1. gaseous NO2, name: nitrogen dioxide: binary-encounter-Bethe (BEB) theory on Hartree-Fock orbitals with an ωB97M-V threshold (remark: not checked against measurements) electron-impact ionization rate coefficient (Maxwellian electrons, kT = 2 eV) 3.2e-17 m³/s, electron-impact ionization rate coefficient (Maxwellian electrons, kT = 3 eV) 3.4e-16 m³/s, electron-impact ionization rate coefficient (Maxwellian electrons, kT = 5 eV) 2.8e-15 m³/s, electron-impact ionization rate coefficient (Maxwellian electrons, kT = 10 eV) 1.8e-14 m³/s
2. gaseous W(CO)5(NCMe), name: (acetonitrile)pentacarbonyltungsten: binary-encounter-Bethe (BEB) theory on Hartree-Fock orbitals with an ωB97M-V threshold (remark: not checked against measurements; its ionization threshold is unsure; Hartree-Fock's electronic state may differ from DFT's) electron-impact ionization rate coefficient (Maxwellian electrons, kT = 2 eV) 1.9e-15 m³/s, electron-impact ionization rate coefficient (Maxwellian electrons, kT = 3 eV) 8.9e-15 m³/s, electron-impact ionization rate coefficient (Maxwellian electrons, kT = 5 eV) 4e-14 m³/s, electron-impact ionization rate coefficient (Maxwellian electrons, kT = 10 eV) 1.7e-13 m³/s
3. gaseous ReOF2, name: difluorooxorhenium: binary-encounter-Bethe (BEB) theory on Hartree-Fock orbitals with an ωB97M-V threshold (remark: not checked against measurements; Hartree-Fock's electronic state may differ from DFT's) electron-impact ionization rate coefficient (Maxwellian electrons, kT = 2 eV) 9e-17 m³/s, electron-impact ionization rate coefficient (Maxwellian electrons, kT = 3 eV) 7.8e-16 m³/s, electron-impact ionization rate coefficient (Maxwellian electrons, kT = 5 eV) 5.8e-15 m³/s, electron-impact ionization rate coefficient (Maxwellian electrons, kT = 10 eV) 3.6e-14 m³/s
4. gaseous TiF4(C2H4), name: (ethylene)tetrafluorotitanium: binary-encounter-Bethe (BEB) theory on Hartree-Fock orbitals with an ωB97M-V threshold (remark: not checked against measurements; Hartree-Fock's electronic state may differ from DFT's) electron-impact ionization rate coefficient (Maxwellian electrons, kT = 2 eV) 6.8e-17 m³/s, electron-impact ionization rate coefficient (Maxwellian electrons, kT = 3 eV) 7.4e-16 m³/s, electron-impact ionization rate coefficient (Maxwellian electrons, kT = 5 eV) 6.7e-15 m³/s, electron-impact ionization rate coefficient (Maxwellian electrons, kT = 10 eV) 4.8e-14 m³/s
5. gaseous GaH(OEt), name: ethoxohydridogallium: binary-encounter-Bethe (BEB) theory on Hartree-Fock orbitals with an ωB97M-V threshold (remark: not checked against measurements) electron-impact ionization rate coefficient (Maxwellian electrons, kT = 2 eV) 3.5e-16 m³/s, electron-impact ionization rate coefficient (Maxwellian electrons, kT = 3 eV) 2.3e-15 m³/s, electron-impact ionization rate coefficient (Maxwellian electrons, kT = 5 eV) 1.4e-14 m³/s, electron-impact ionization rate coefficient (Maxwellian electrons, kT = 10 eV) 6.9e-14 m³/s
6. gaseous LaCl3(OH2), name: aquatrichlorolanthanum: binary-encounter-Bethe (BEB) theory on Hartree-Fock orbitals with an ωB97M-V threshold (remark: not checked against measurements; Hartree-Fock's electronic state may differ from DFT's) electron-impact ionization rate coefficient (Maxwellian electrons, kT = 2 eV) 3.6e-16 m³/s, electron-impact ionization rate coefficient (Maxwellian electrons, kT = 3 eV) 3.4e-15 m³/s, electron-impact ionization rate coefficient (Maxwellian electrons, kT = 5 eV) 2.3e-14 m³/s, electron-impact ionization rate coefficient (Maxwellian electrons, kT = 10 eV) 1.2e-13 m³/s
7. gaseous SiCl2(OMe2), name: dichloro(dimethyl ether)silicon: binary-encounter-Bethe (BEB) theory on Hartree-Fock orbitals with an ωB97M-V threshold (remark: not checked against measurements) electron-impact ionization rate coefficient (Maxwellian electrons, kT = 2 eV) 5.5e-16 m³/s, electron-impact ionization rate coefficient (Maxwellian electrons, kT = 3 eV) 3.9e-15 m³/s, electron-impact ionization rate coefficient (Maxwellian electrons, kT = 5 eV) 2.3e-14 m³/s, electron-impact ionization rate coefficient (Maxwellian electrons, kT = 10 eV) 1.2e-13 m³/s
8. gaseous SbH2Ph, name: dihydrido(phenyl)antimony: binary-encounter-Bethe (BEB) theory on Hartree-Fock orbitals with an ωB97M-V threshold (remark: not checked against measurements) electron-impact ionization rate coefficient (Maxwellian electrons, kT = 2 eV) 8e-16 m³/s, electron-impact ionization rate coefficient (Maxwellian electrons, kT = 3 eV) 5.4e-15 m³/s, electron-impact ionization rate coefficient (Maxwellian electrons, kT = 5 eV) 3e-14 m³/s, electron-impact ionization rate coefficient (Maxwellian electrons, kT = 10 eV) 1.4e-13 m³/s
9. gaseous BH2(OMe), name: methoxyborane: binary-encounter-Bethe (BEB) theory on Hartree-Fock orbitals with an ωB97M-V threshold (remark: not checked against measurements) electron-impact ionization rate coefficient (Maxwellian electrons, kT = 2 eV) 7.2e-17 m³/s, electron-impact ionization rate coefficient (Maxwellian electrons, kT = 3 eV) 7.7e-16 m³/s, electron-impact ionization rate coefficient (Maxwellian electrons, kT = 5 eV) 6.2e-15 m³/s, electron-impact ionization rate coefficient (Maxwellian electrons, kT = 10 eV) 3.9e-14 m³/s
10. gaseous COI2, name: diiodooxocarbon: binary-encounter-Bethe (BEB) theory on Hartree-Fock orbitals with an ωB97M-V threshold (remark: not checked against measurements) electron-impact ionization rate coefficient (Maxwellian electrons, kT = 2 eV) 4.9e-16 m³/s, electron-impact ionization rate coefficient (Maxwellian electrons, kT = 3 eV) 3.7e-15 m³/s, electron-impact ionization rate coefficient (Maxwellian electrons, kT = 5 eV) 2.2e-14 m³/s, electron-impact ionization rate coefficient (Maxwellian electrons, kT = 10 eV) 1e-13 m³/s
11. gaseous InO, name: indium monoxide: binary-encounter-Bethe (BEB) theory on Hartree-Fock orbitals with an ωB97M-V threshold (remark: not checked against measurements) electron-impact ionization rate coefficient (Maxwellian electrons, kT = 2 eV) 2.6e-16 m³/s, electron-impact ionization rate coefficient (Maxwellian electrons, kT = 3 eV) 1.7e-15 m³/s, electron-impact ionization rate coefficient (Maxwellian electrons, kT = 5 eV) 9.1e-15 m³/s, electron-impact ionization rate coefficient (Maxwellian electrons, kT = 10 eV) 4.1e-14 m³/s
12. gaseous IrO2Cl2, name: dichlorodioxoiridium: binary-encounter-Bethe (BEB) theory on Hartree-Fock orbitals with an ωB97M-V threshold (remark: not checked against measurements; its ionization threshold is unsure; Hartree-Fock's electronic state may differ from DFT's) electron-impact ionization rate coefficient (Maxwellian electrons, kT = 2 eV) 1.4e-16 m³/s, electron-impact ionization rate coefficient (Maxwellian electrons, kT = 3 eV) 1.5e-15 m³/s, electron-impact ionization rate coefficient (Maxwellian electrons, kT = 5 eV) 1.2e-14 m³/s, electron-impact ionization rate coefficient (Maxwellian electrons, kT = 10 eV) 7.1e-14 m³/s
13. gaseous ZrCp2, name: bis(cyclopentadienyl)zirconium: binary-encounter-Bethe (BEB) theory on Hartree-Fock orbitals with an ωB97M-V threshold (remark: not checked against measurements; Hartree-Fock's electronic state may differ from DFT's) electron-impact ionization rate coefficient (Maxwellian electrons, kT = 2 eV) 3.5e-15 m³/s, electron-impact ionization rate coefficient (Maxwellian electrons, kT = 3 eV) 1.5e-14 m³/s, electron-impact ionization rate coefficient (Maxwellian electrons, kT = 5 eV) 6e-14 m³/s, electron-impact ionization rate coefficient (Maxwellian electrons, kT = 10 eV) 2.3e-13 m³/s
14. gaseous CuCl(vtms), name: chloro(vinyltrimethylsilane)copper: binary-encounter-Bethe (BEB) theory on Hartree-Fock orbitals with an ωB97M-V threshold (remark: not checked against measurements; its ionization threshold is unsure; Hartree-Fock's electronic state may differ from DFT's) electron-impact ionization rate coefficient (Maxwellian electrons, kT = 2 eV) 5.1e-16 m³/s, electron-impact ionization rate coefficient (Maxwellian electrons, kT = 3 eV) 4e-15 m³/s, electron-impact ionization rate coefficient (Maxwellian electrons, kT = 5 eV) 2.6e-14 m³/s, electron-impact ionization rate coefficient (Maxwellian electrons, kT = 10 eV) 1.4e-13 m³/s
15. gaseous WBr2, name: tungsten dibromide: binary-encounter-Bethe (BEB) theory on Hartree-Fock orbitals with an ωB97M-V threshold (remark: not checked against measurements; Hartree-Fock's electronic state may differ from DFT's) electron-impact ionization rate coefficient (Maxwellian electrons, kT = 2 eV) 5e-16 m³/s, electron-impact ionization rate coefficient (Maxwellian electrons, kT = 3 eV) 3.8e-15 m³/s, electron-impact ionization rate coefficient (Maxwellian electrons, kT = 5 eV) 2.3e-14 m³/s, electron-impact ionization rate coefficient (Maxwellian electrons, kT = 10 eV) 1.1e-13 m³/s
16. gaseous AlMe(OEt), name: ethoxo(methyl)aluminium: binary-encounter-Bethe (BEB) theory on Hartree-Fock orbitals with an ωB97M-V threshold (remark: not checked against measurements) electron-impact ionization rate coefficient (Maxwellian electrons, kT = 2 eV) 7.2e-16 m³/s, electron-impact ionization rate coefficient (Maxwellian electrons, kT = 3 eV) 3.9e-15 m³/s, electron-impact ionization rate coefficient (Maxwellian electrons, kT = 5 eV) 2e-14 m³/s, electron-impact ionization rate coefficient (Maxwellian electrons, kT = 10 eV) 9.5e-14 m³/s